At the ωB97M-V//r2SCAN+rVV10 level, SiCl4/a-Al2O3 with 7.2 surface OH groups per nm² (molecularly adsorbed at 0.90 per nm²) (remark: not checked against measurements; one small patch, and a learned potential made the glass; the surface is metastable, as it has a lower form; a bond of the surface opens) shows a binding energy to the surface (negative if bound) of -0.95 eV.
At the r2SCAN+rVV10//rev-vdW-DF2 level, Ru(EtCp)2 adsorbed on Ru(0001) precovered with 0.6 (EtCp) per nm² (1.59 nm² surface supercell) (remark: the same calculation in rev-vdW-DF2 missed its lab check on clean surfaces) shows a ΔE_ads (negative for stable adsorption) of -1.58 eV and a change in adsorption energy relative to the clean surface (positive = weaker binding) of 0.25 eV.
According to RPBE-D3//r2SCAN+rVV10, AlMe2Cl adsorbed on bare monoclinic HfO2(001) (molecularly adsorbed at 0.95 per nm²) (remark: not checked against measurements; counts from the monomer, though the vapour can be largely dimers; the surface is metastable, as it has a lower form; a bond of the surface opens) has a binding energy to the surface (negative if bound) of -2.68 eV.
According to optB88-vdW//rev-vdW-DF2, (CH3)2NNH2 on Cu(111) (remark: the same calculation in rev-vdW-DF2 missed its lab check) has a ΔE_ads (negative for stable adsorption) of -0.96 eV and a formation energy w.r.t. CH4(g) + NH3(g) + H2(g) of 2.42 eV.